First-principles data

Crystal & Symmetry & System & Method & Remark & Result \\
\hline
ZrMgSi & P-6m2, no. 187 & - & hybrid DFT (HSE06) & - & lowest ω_opt(Γ) (< 0 if imaginary) 63.04 cm⁻¹ \\
MgB2GeN4 & I-42m, no. 121 & - & DFT (r2SCAN) & - & lowest ω_opt(Γ) (< 0 if imaginary) 322.3 cm⁻¹; orientationally averaged electronic relative permittivity εr,∞ 5.022; directionally averaged long-wavelength refractive index 2.241; ne − no 0.096 \\
In3Al2Sb2As3 & R3m & +1% uniaxial strain along [1-100] & DFT-PBEsol & - & lowest ω_opt(Γ) (< 0 if imaginary) 28.08 cm⁻¹ \\
Ge2S3Te & P3m1, no. 156 & - & rVV10 & - & lowest ω_opt(Γ) (< 0 if imaginary) 20.90 cm⁻¹ \\
Al4AsO3 & I4/mmm, no. 139 & - & DFT (r2SCAN) & - & lowest ω_opt(Γ) (< 0 if imaginary) -376.1 cm⁻¹ \\
In3Al2P3As2 & R3m & - & PET-OMat-S+D3(BJ) (machine-learned potential) & - & lowest ω_opt(Γ) (< 0 if imaginary) 35.62 cm⁻¹; average κL at room temperature 15.45 W m-1 K-1; lattice thermal conductivity perpendicular to the c axis at room temperature 19.21 W m-1 K-1; κph ∥ c at room temperature 7.915 W m-1 K-1; lattice thermal conductivity (κxx + κyy + κzz)/3 at room temperature with one isotope per element 15.47 W m-1 K-1 \\
In2BiSbSe4 & P2/m, no. 10 & biaxially strained by +1.6% in the (001) plane & DFT (r2SCAN) & - & lowest ω_opt(Γ) (< 0 if imaginary) -57.86 cm⁻¹ \\
Ti2MoAl5 & Pmmm, no. 47 & - & DFT-PBEsol & - & lowest ω_opt(Γ) (< 0 if imaginary) 156.2 cm⁻¹ \\
Cs2HfCl4Br2 & C2/m, no. 12 & - & DFT (LDA) & - & lowest ω_opt(Γ) (< 0 if imaginary) 44.61 cm⁻¹ \\
Ti4RuAlC2 & P-6m2, no. 187 & - & DFT-PBEsol & - & lowest ω_opt(Γ) (< 0 if imaginary) 75.47 cm⁻¹; basal-plane resistivity due to electron-phonon scattering at room temperature 52.60 μΩ·cm; phonon contribution to the c-axis resistivity at room temperature 79.43 μΩ·cm; electron-phonon interaction constant lambda 0.591; electron mean free path (EMFP) at room temperature 2.749 nm \\
CsNa2Bi & Pmmn & at 3 GPa & DFT (r2SCAN) & doubtful: the result may have an error that comes from the set-up or the analysis & lowest ω_opt(Γ) (< 0 if imaginary) 41.17 cm⁻¹ \\
Cr4Ru & I4/m & +2% biaxial strain in the (001) plane, other dimensions held & DFT-PBEsol & - & lowest ω_opt(Γ) (< 0 if imaginary) 141.9 cm⁻¹ \\
Si7C & Pmm2, no. 25 & fixed Ge7C cell & DFT (r2SCAN) & - & lowest ω_opt(Γ) (< 0 if imaginary) 150.2 cm⁻¹ \\
Ni5Al3 & Cmmm, no. 65 & biaxially strained by +1% in the (100) plane & DFT (r2SCAN) & - & lowest ω_opt(Γ) (< 0 if imaginary) 118.8 cm⁻¹ \\
YAgS2 & P212121, no. 19 & - & DFT-PBEsol & - & lowest ω_opt(Γ) (< 0 if imaginary) 35.84 cm⁻¹; orientationally averaged electronic relative permittivity εr,∞ 8.089; directionally averaged long-wavelength refractive index 2.844 \\
Zn2Pb2AsP2Sb & C2, no. 5 & - & PET-MAD-S 1.6 (machine-learned potential) & - & lowest ω_opt(Γ) (< 0 if imaginary) 52.12 cm⁻¹ \\
AgAuIn2Bi2 & F222 & - & vdW-DF-C09 & - & lowest ω_opt(Γ) (< 0 if imaginary) 35.43 cm⁻¹ \\
Y3GaO6 & Cmc21, no. 36 & - & hybrid DFT (HSE06) & - & lowest ω_opt(Γ) (< 0 if imaginary) 94.14 cm⁻¹ \\
CdZn2STe2 & I-4m2, no. 119 & uniaxial strain ε = +1.5% along [001] & DFT-PBEsol & - & lowest ω_opt(Γ) (< 0 if imaginary) 37.43 cm⁻¹ \\
cubic perovskite BaMoO3 & Pm-3m & - & MACE-MPA-0 (machine-learned potential) & - & lowest ω_opt(Γ) (< 0 if imaginary) 106.8 cm⁻¹ \\
Mg2Cd2SeTe3 & Amm2, no. 38 & - & DFT-PBEsol & - & lowest ω_opt(Γ) (< 0 if imaginary) 28.51 cm⁻¹ \\
Al2PAs & R-3m & +1.6% biaxial strain in the (0001) plane & DFT (r2SCAN) & - & lowest ω_opt(Γ) (< 0 if imaginary) 77.87 cm⁻¹ \\
GaAl3N2P2 & P3m1 & - & HISS & - & lowest ω_opt(Γ) (< 0 if imaginary) 87.76 cm⁻¹ \\
HgYAuGa & F-43m, no. 216 & - & DFT-PBEsol & - & lowest ω_opt(Γ) (< 0 if imaginary) 86.84 cm⁻¹ \\
PtGe & P3m1, no. 156 & fixed SnGe cell & DFT (r2SCAN) & - & lowest ω_opt(Γ) (< 0 if imaginary) 36.05 cm⁻¹ \\
Nb3Zn2In & P4/mmm & - & MACE-MPA-0 (machine-learned potential) & - & lowest ω_opt(Γ) (< 0 if imaginary) 76.34 cm⁻¹ \\
KY2FeO6 & R-3 & - & DFT-PBEsol & - & lowest ω_opt(Γ) (< 0 if imaginary) 96.21 cm⁻¹ \\
NaMgZnBO3Br2 & R3, no. 146 & - & hybrid DFT (HSE06) & - & lowest ω_opt(Γ) (< 0 if imaginary) 37.24 cm⁻¹ \\
V3W & Fm-3m & - & DFT-PBEsol & - & lowest ω_opt(Γ) (< 0 if imaginary) 206.8 cm⁻¹; electron-phonon interaction constant lambda 0.743; electron mean free path (EMFP) at room temperature 3.857 nm \\
Ga2AlP2As & I-4m2, no. 119 & - & PET-OMat-S (machine-learned potential) & - & lowest ω_opt(Γ) (< 0 if imaginary) 81.75 cm⁻¹ \\
Ti2NbCN2 & Imm2, no. 44 & - & PET-OMAD-S (machine-learned potential) & - & lowest ω_opt(Γ) (< 0 if imaginary) 194.6 cm⁻¹ \\
Sr2Hf3O8 & C2/m & at 3 GPa & DFT (r2SCAN) & - & lowest ω_opt(Γ) (< 0 if imaginary) 88.30 cm⁻¹; orientationally averaged electronic relative permittivity εr,∞ 3.561; directionally averaged long-wavelength refractive index 1.887 \\